Simulation summary

CdFe6Ta [P4/mmm, #123]
functional: DFT-PBEsol
net moment: 1.5 μB per atom

NiMoF6 [R-3], -1.2% uniaxial strain along [0001]
functional: GW (G0W0@r2SCAN)
calculated band gap: 2.7 eV

Ca3In16Mg [Pm, #6]
functional: DFT-r2SCAN
remark: doubtful: it includes the strain energy of another functional's geometry
energy of formation: -0.2 eV per atom

Ge2HfO8Si [Pmmn, #59]
functional: TPSS
hole mass (harmonic mean over directions): 1.515 m_e

PbPo [F-43m]
functional: DFT (LDA)
remark: doubtful: the cell is unstable against strain in DFT
elastic constant C11: 29.81 GPa
elastic constant C12: 28.63 GPa
elastic constant C44: -8.85 GPa

C12H8N2Se4 [P-1, #2]
functional: rVV10
lowest optical phonon at the zone centre (negative if imaginary): 26.67 cm⁻¹

Bi2CuAgO4 [P-6m2]
functional: MACE-MPA-0 (machine-learned potential)
bulk modulus: 80 GPa

KCO2H [Cmcm], +2% biaxial strain in the (100) plane, other dimensions held
functional: DFT-PBEsol
hole mass (harmonic mean over directions): 2.338 m_e
median energy of the optical transitions: 11.70 eV
energy relative to the unstrained cell: 0.863 meV/atom
mean in-plane stress, positive in tension: 0.789 GPa